Calculated properties

| Crystal | Space group | System | Theory | Remark | Hole mass (harmonic mean over directions) [m_e] |
|---|---|---|---|---|---|
| Ne | Im-3m | (001) biaxial strain, ε = +3% | HSE06+D3 | doubtful: two programs disagree under rVV10 | 6.126 |